DFT results

Formula & System & Method & Remark & Result \\
\hline
gaseous CuF(dmap)⁺ & triplet, cation of: (1-dimethylamino-2-propoxo)fluorocopper & PBE0-D3(BJ)//ωB97X-D3(BJ) & the singlet is spin-contaminated, so the true gap is probably about twice this; a ground state's spin is unsure; the ion is at best metastable & electronic energy of the singlet relative to the triplet 0.06 eV \\
a single Pd adatom on Ni(111) & - & RPBE & the same calculation in r2SCAN+rVV10 missed its lab check on barriers & hopping diffusion barrier in the easiest direction 0.070 eV \\
the product complex of the gas-phase protolysis RhCl3 + HI → RhCl2I + HCl & singlet & ωB97X-D3(BJ) & - & Rh-Cl distance (bond that the reaction breaks) 2.47 Å; Rh-Cl Mayer bond order (bond that the reaction breaks) 0.44; H-I distance (bond that the reaction breaks) 3.87 Å; H-I Mayer bond order (bond that the reaction breaks) 0.00; Rh-I distance (bond that the reaction forms) 2.48 Å; Rh-I Mayer bond order (bond that the reaction forms) 1.16 \\
amorphous form of Ga2O3 & O atom (bonded to 4 Ga at 1.91 to 2.23 Å), non-defective cell, melt-quench realization 2 & LAK on r²SCAN geometries & such values missed their lab check; a learned potential made the glass & quadrupole coupling C_Q of ¹⁷O -2.03 MHz \\
single gas-phase pair of neutral Fe atoms & energetically lowest electronic state obtained & scalar-relativistic r²SCAN & - & highest occupied orbital energy (1.2 Å apart) -3.33 eV; highest occupied orbital energy (1.3 Å apart) -3.80 eV; highest occupied orbital energy (1.4 Å apart) -3.28 eV; highest occupied orbital energy (1.5 Å apart) -3.65 eV; highest occupied orbital energy (1.6 Å apart) -3.89 eV; highest occupied orbital energy (1.8 Å apart) -3.45 eV \\
F substituting for one Si atom in the top layer of the Ni/Si-terminated NiSi(111) surface & F relaxes to an off-site position, axes chosen so that b < a < c & BEEF-vdW on rescaled rev-vdW-DF2 geometries & the same calculation in rev-vdW-DF2 missed its lab check on pure metals; metastable, as the impurity lies lower away from the site & substitution energy (F taken from gaseous HF minus ½ H2, Si returned to solid Si) -0.06 eV; segregation energy (from the like site 4.9 Å deep, negative if this site is favored) -2.66 eV \\
SiF adsorbed on O-precovered Mo(110) with 10.7 O atoms per nm² & in-plane cell area 1.12 nm² & rev-vdW-DF2 & the layer has a lower arrangement that the search missed & shortest bond from adsorbate Si to surface Mo 2.47 Å; F-Si bond length within the adsorbate 1.60 Å \\
4H-SiC(0001), with one H on each top Si atom & reaction Si-H* + MoO2Cl2 → Si-MoO2Cl* + HCl, 0.98 nm² cell & optB88-vdW//r²SCAN+rVV10 & r2SCAN+rVV10 missed its lab check on barriers; a lower path may exist; on the hexagonally stacked one of this polytype's two terraces & activation barrier (from the adsorbed state) 2.65 eV; transition-state energy (relative to the separated reactants) 2.26 eV \\